CsCl-type MgPd(111) slab (Pm-3m); r²SCAN; surface energy: 1.41 J/m2
L10 PdAu (P4/mmm); r²SCAN; volume: 16.2 Å³/atom
orthorhombic AgInTeS (I2_12_12_1); MPB, on r²SCAN with the gap of HSE06; least pitch of two waveguides at 1310 nm: 1136 nm
stillwellite-type BaBAsO5; r²SCAN; hydrostatic piezoelectric coefficient: 0.0 pC/N; largest piezoelectric shear coefficient: 4.3 pC/N; largest coupling of a shear thickness vibration: 0.9 %; sensing figure of a clamped film: 3.45 GV/m
tetragonal Cs2VF5 (P4/mmm); HSE06; birefringence at 193 nm on HSE06's bands: 0.112; refractive index at 193 nm on HSE06's bands: 1.58
hexagonal LuZn3P3 (P6_3/mmc); HSE06; electronic permittivity: 10.61; lowest optical vibration at Γ: 7 cm⁻¹; highest vibration at Γ, with the longitudinal shift: 383 cm⁻¹
trigonal BiCuTe2 (P3m1); HSE06 (remark: without spin-orbit coupling); calculated band gap: 1.06 eV
wurtzstannite CZGS; r²SCAN with independent particles and HSE06's gap; spread of the onset of absorption between polarisations: 0.20 eV; electronic permittivity by independent particles: 6.96; limiting solar efficiency of a film 500 nm thick: 22.9 %; absorption coefficient at 589 nm: 2.91 per μm; vs experiment: Cu2ZnGeS4 (phase not stated): electronic permittivity 6.3 (Sellmeier extrapolation to infinite wavelength, spectroscopic ellipsometry)